First-principles data

| Compound | Space group | Case | Functional | Remark | Result |
|---|---|---|---|---|---|
| TeSe₃ | R3̄c | - | AM05+SOC | - | theoretical band gap Eg 0.00 eV |
| Ag₃VTe₄ | P4̄3m | -2% biaxial strain in the (110) plane | PBEsol | - | lowest ω_opt(Γ) (< 0 if imaginary) 33.82 cm-1 |
| MoCo | Pmma | - | LDA | - | DOS near EF (about ±0.2 eV) 0.892 states/eV per atom; average electron speed at the Fermi level 3.911 10⁵ m/s |
| AuF2 | Cmce | +2% uniaxial strain along [001], other dimensions held | HISS | - | DOS near EF (about ±0.2 eV) 0.305 states/eV per atom |
| Ti₂AlCu | P4/mmm | - | N12 | - | atomic volume 14.8 Å^3/atom |
| AgCuCdGeS₄ | I4̄ | - | PET-OMAD-S+D3(BJ) (machine-learned potential) | - | Voigt–Reuss–Hill shear modulus 19.66 GPa; VRH Young's modulus 54.39 GPa; elastic stiffness c11 96.46 GPa; elastic stiffness c12 73.71 GPa; elastic stiffness c13 68.70 GPa; elastic stiffness c33 87.41 GPa |
| lanthanum lutetium oxide | P6̄m2 | - | r2SCAN | - | electron effective mass m* 0.53 m_e |
| PbCd₄Se₅ | Imm2 | - | r2SCAN | - | electron effective mass m* 0.65 m_e |
| VAu | Cmmm | - | r2SCAN+SOC | - | DOS near EF (about ±0.2 eV) 1.042 states/eV per atom; average electron speed at the Fermi level 2.535 10⁵ m/s |
| Hf₄RhIn | P4/mmm | - | PBEsol | - | DOS near EF (about ±0.2 eV) 0.691 states/eV per atom; Voigt–Reuss–Hill shear modulus 52.68 GPa; VRH Young's modulus 138.8 GPa; elastic stiffness c11 202.3 GPa; elastic stiffness c12 93.42 GPa; elastic stiffness c13 109.8 GPa |
| YSc2In3TeS5 | Cm | - | MACE-MPA-0 (machine-learned potential) | - | K0 12 GPa |
| Zr₂N₂O | I4/mmm | - | r2SCAN | doubtful | hole effective mass mh* harmonically averaged over directions 0.754 m_e |
| B₅P₃Sb₂ | R3m | +1% biaxial strain in the (0001) plane | SevenNet-0+D3(BJ) (machine-learned potential) | without LO-TO splitting | highest Γ-point phonon frequency 722 cm-1 |
| Ga₃B₂P₅ | Imm2 | - | MS1 | - | theoretical band gap Eg 1.02 eV |
| Al₄SeS₅ | Cm | - | LDA | doubtful | hole effective mass mh* harmonically averaged over directions 0.530 m_e |
| LaAuZn2Si | Imm2 | - | optB88-vdW | - | theoretical band gap Eg 0.00 eV |